Computed values

r²SCAN run on RuPdInGa (Pmmm) finished: formation energy = -0.36 eV atom⁻¹
r²SCAN run on HfTa4 (C2/m) finished: lowest zone-center optical phonon frequency (negative if imaginary) = 44.88 1/cm
r²SCAN run on cadmium(II) selenide (CdSe) (R3m) (remark: doubtful) finished: one-third of the trace of the high-frequency dielectric tensor = 6.477, long-wavelength index of refraction (isotropic average) = 2.545 [expt.: CdSe (P63mc): electronic permittivity = 6.1; CdSe (phase not stated): refractive index = 2.45 (wavelength 1-8 um)]
r²SCAN run on In3BAs4 (Pmm2) finished: average volume per atom = 24.2 Å3/atom
PET-OMAD-S (machine-learned potential) run on Sc4SiSe3 (I4/mmm), +1% uniaxial strain along [100] (remark: without LO-TO splitting) finished: ω_max(Γ) = 366 1/cm
r²SCAN run on CuAu-ordered copper gallium disulfide (P-4m2) finished: compression modulus = 87 GPa [expt.: CuGaS2 (chalcopyrite, I-42d): bulk modulus = 96 GPa]
r2SCAN+D3(BJ) run on ZnN6 (P21/c), +1.5% uniaxial strain along [010] finished: calculated E_gap = 3.85 eV
HSE06 run on LaAu2Pb2 (I4/mmm) finished: near-Fermi-level density of states (DOS, window half-width ≈ 0.2 eV) = 0.242 states/eV per atom
PET-OMat-S (machine-learned potential) run on Cd2Ag3 (Immm), -4.5% uniaxial strain along [001], other dimensions held finished: lowest zone-center optical phonon frequency (negative if imaginary) = 51.39 1/cm
r²SCAN run on Ga3NP2 (Imm2), -0.8% biaxial strain in the (001) plane finished: average volume per atom = 16.8 Å3/atom
r²SCAN run on Cu2SbTe (P-6m2) finished: near-Fermi-level density of states (DOS, window half-width ≈ 0.2 eV) = 0.435 states/eV per atom, Drude plasma energy ħω_p averaged over directions = 7.269 eV, ωp (basal plane) = 6.837 eV, Drude ħω_p (c-axis component) = 8.065 eV, bulk resistivity × MFP, directional mean = 9.434 10⁻¹⁶ Ω m², ρ0λ within the basal plane = 10.52 10⁻¹⁶ Ω m²
PBEsol run on ordered AlP0.4Sb0.6 (Imm2) (remark: without LO-TO splitting) finished: ω_max(Γ) = 418 1/cm